An O atom (bonded to 2 In and 1 Ga; 3.09 Å from the defect) at an O vacancy holding one H (charge -1; as H on metal; the missing O was bonded to 1 In, 1 Ga and 1 Zn; nearest metals Ga at 1.8 Å, Zn at 2.5 Å, In at 2.6 Å, Zn at 3.0 Å and In at 3.5 Å) in amorphous multicomponent oxide with In, Ga and Zn cations in a mole ratio of 4:2:3 was studied in HSE06 on r2SCAN geometries (remark: such values missed their lab check; a learned potential made the glass; it may ionize in a larger cell; metals trap two of the electrons, and in HSE06 such forms are almost never as stable as charge +1), where its nuclear quadrupole coupling constant C_Q of ¹⁷O equals 4.99 MHz.